Calculated properties

Crystal; Space group; Functional; Remark; Enthalpy of formation [eV per atom]
TaTiW3; I4mm; r²SCAN+rVV10; -; -0.03
LiTlSSe; I2_12_12_1; MACE-MPA-0 (machine-learned potential); -; -0.63
VTaO5; C2/c; rSCAN; doubtful: it includes the strain energy of another functional's geometry; -2.81
Ca4TaNbN6; C2; hybrid DFT (HSE06); -; -1.26
Ni6In2N; Fm-3m; DFT (r2SCAN); -; -0.11
MgZrAg; P4/nmm; DFT-LDA; -; -0.16
BeAg2I3Br; Cm; SevenNet-l3i5 (machine-learned potential); -; -0.57
B3P2Sb; P3m1; hybrid DFT (HSE06); -; -0.07
Ca2Os2Ge2C; C2/m; PET-OMat-S (machine-learned potential); -; -0.41
Ti3MoC3N; Amm2; hybrid DFT (HSE06); doubtful: it includes the strain energy of another functional's geometry; -0.98
Na2HgBr3Cl; Cm; DFT-LDA; doubtful: it includes the strain energy of another functional's geometry; -1.29
BiSbS2F2; Pmn2_1; SevenNet-l3i5+D3(BJ) (machine-learned potential); -; -1.30